Calculated properties

According to r2SCAN+SOC, type-V clathrate silicon (P6_3/mmc) has a valence spin splitting of 0.00 meV, a valence spin splitting coefficient α of 0.00 eV Å, a conduction spin splitting of 0.00 meV and a conduction spin splitting coefficient α of 0.00 eV Å.
At the r2SCAN+SOC level, monoclinic InIrSe3 (C2/m) shows a valence spin splitting of 0.00 meV, a valence spin splitting coefficient α of 0.00 eV Å, a conduction spin splitting of 0.00 meV and a conduction spin splitting coefficient α of 0.00 eV Å.
According to r2SCAN+SOC, TlAuBr2Cl2 (C2/c) has a valence spin splitting of 0.00 meV, a valence spin splitting coefficient α of 0.00 eV Å, a conduction spin splitting of 0.00 meV and a conduction spin splitting coefficient α of 0.00 eV Å.
At the r2SCAN+SOC level, tetragonal Ag2MgSiS4 (I-42m) shows a valence spin splitting of 6 meV, a valence spin splitting coefficient α of 0.19 eV Å and a conduction spin splitting of 0.00 meV.
According to r2SCAN+SOC, rhombohedral KH3F4 (R-3c) has a valence spin splitting of 0.00 meV, a valence spin splitting coefficient α of 0.00 eV Å, a conduction spin splitting of 0.00 meV and a conduction spin splitting coefficient α of 0.00 eV Å.
At the r2SCAN+SOC level, RbBiCr4O14 (P21/c) shows a valence spin splitting of 0.00 meV, a valence spin splitting coefficient α of 0.00 eV Å, a conduction spin splitting of 0.00 meV and a conduction spin splitting coefficient α of 0.00 eV Å.
At the r2SCAN+SOC level, cubic TiIrCuSn (F-43m) shows a valence spin splitting of 0.00 meV, a conduction spin splitting of 27 meV and a conduction spin splitting coefficient α of 0.16 eV Å.
According to r2SCAN+SOC, orthorhombic Sr3ScAs3 (Cmce) has a valence spin splitting of 0.00 meV, a valence spin splitting coefficient α of 0.00 eV Å, a conduction spin splitting of 0.00 meV and a conduction spin splitting coefficient α of 0.00 eV Å.
According to r2SCAN+SOC, monoclinic CsPb2BiBr8 (P2/m) has a valence spin splitting of 0.00 meV, a valence spin splitting coefficient α of 0.00 eV Å, a conduction spin splitting of 0.00 meV and a conduction spin splitting coefficient α of 0.00 eV Å.
At the r2SCAN+SOC level, LaRhH4 (Immm) shows a valence spin splitting of 0.00 meV, a valence spin splitting coefficient α of 0.00 eV Å, a conduction spin splitting of 0.00 meV and a conduction spin splitting coefficient α of 0.00 eV Å.
At the r2SCAN+SOC level, orthorhombic Rb2ZrS3 (Cmcm) shows a valence spin splitting of 0.00 meV, a valence spin splitting coefficient α of 0.00 eV Å, a conduction spin splitting of 0.00 meV and a conduction spin splitting coefficient α of 0.00 eV Å.
According to r2SCAN+SOC, t-lanthanum niobate has a valence spin splitting of 0.00 meV, a valence spin splitting coefficient α of 0.00 eV Å, a conduction spin splitting of 0.00 meV and a conduction spin splitting coefficient α of 0.00 eV Å.
At the r2SCAN+SOC level, triclinic potassium peroxydisulfate (P-1) shows a valence spin splitting of 0.00 meV, a valence spin splitting coefficient α of 0.00 eV Å, a conduction spin splitting of 0.00 meV and a conduction spin splitting coefficient α of 0.00 eV Å.
According to r2SCAN+SOC, BaAg2ZrBr8 (P-1) has a valence spin splitting of 0.00 meV, a valence spin splitting coefficient α of 0.00 eV Å, a conduction spin splitting of 0.00 meV and a conduction spin splitting coefficient α of 0.00 eV Å.
At the r2SCAN+SOC level, triclinic C12H20ClN5 (P-1) shows a valence spin splitting of 0.00 meV, a valence spin splitting coefficient α of 0.00 eV Å, a conduction spin splitting of 0.00 meV and a conduction spin splitting coefficient α of 0.00 eV Å.
According to r2SCAN+SOC, triclinic calcium dihydrogen phosphate (P-1) has a valence spin splitting of 0.00 meV, a valence spin splitting coefficient α of 0.00 eV Å, a conduction spin splitting of 0.00 meV and a conduction spin splitting coefficient α of 0.00 eV Å.
According to r2SCAN+SOC, triclinic C4H5N3S (P-1) has a valence spin splitting of 0.00 meV, a valence spin splitting coefficient α of 0.00 eV Å, a conduction spin splitting of 0.00 meV and a conduction spin splitting coefficient α of 0.00 eV Å.
At the r2SCAN+SOC level, tetragonal CsTlGeI4 (I4mm) shows a valence spin splitting of 0.00 meV, a conduction spin splitting of 0.00 meV and a conduction spin splitting coefficient α of 0.30 eV Å.
At the r2SCAN+SOC level, tetragonal BaNbO2N (P4/mmm) shows a valence spin splitting of 0.00 meV, a valence spin splitting coefficient α of 0.00 eV Å, a conduction spin splitting of 0.00 meV and a conduction spin splitting coefficient α of 0.00 eV Å.
According to r2SCAN+SOC, Ba3Hf2Se7 (Cmmm) has a valence spin splitting of 0.00 meV, a valence spin splitting coefficient α of 0.00 eV Å, a conduction spin splitting of 0.00 meV and a conduction spin splitting coefficient α of 0.00 eV Å.
At the r2SCAN+SOC level, triclinic RbTeS3 (P-1) shows a valence spin splitting of 0.00 meV, a valence spin splitting coefficient α of 0.00 eV Å, a conduction spin splitting of 0.00 meV and a conduction spin splitting coefficient α of 0.00 eV Å.
According to r2SCAN+SOC, orthorhombic Rb2PbO3 (Pnma) has a valence spin splitting of 0.00 meV, a valence spin splitting coefficient α of 0.00 eV Å, a conduction spin splitting of 0.00 meV and a conduction spin splitting coefficient α of 0.00 eV Å.
According to r2SCAN+SOC, rhombohedral Ag2TiI6O18 (R-3) has a valence spin splitting of 0.00 meV, a valence spin splitting coefficient α of 0.00 eV Å, a conduction spin splitting of 0.00 meV and a conduction spin splitting coefficient α of 0.00 eV Å.
At the r2SCAN+SOC level, C18H12BeN2O2S2 (Aea2) shows a valence spin splitting of 0.00 meV and a conduction spin splitting of 0.00 meV.